At the PBE+D3(BJ) level, ZnSiN2 (R3m) shows a hole effective mass mh* harmonically averaged over directions of 0.570 m_e, an isotropic shear modulus μ (Hill approximation) of 91.85 GPa, a Hill Young's modulus EH of 235.5 GPa, an elastic constant C11 of 327.1 GPa and an elastic constant C12 of 115.9 GPa.

According to PBE, tetragonal lutetium tantalate (P-4m2) has a hole effective mass mh* harmonically averaged over directions of 1.525 m_e.

According to PBEsol, tetragonal SrTiN2 (P4/nmm) (at 5 GPa) has a hole effective mass mh* harmonically averaged over directions of 0.319 m_e.

According to mBJ, Mg2SSe (P3m1) (remark: doubtful) has a hole effective mass mh* harmonically averaged over directions of 0.867 m_e.

At the r2SCAN level, rhombohedral ordered AlP0.2As0.8 (R3m) shows a hole effective mass mh* harmonically averaged over directions of 0.307 m_e.

According to PBEsol, trigonal ScBN2 (P3m1) has a hole effective mass mh* harmonically averaged over directions of 1.088 m_e.

At the PBE level, Ba3AlAs3 (Cmce) shows a hole effective mass mh* harmonically averaged over directions of 0.677 m_e.

At the PBE level, monoclinic Zr2SnPtS8 (C2/m) (-1.2% biaxial strain in the (100) plane) shows a hole effective mass mh* harmonically averaged over directions of 0.699 m_e, a ΔE vs. the undeformed cell of 1.594 meV per atom and a direction-averaged in-plane stress σip (positive for tension) of -0.931 GPa.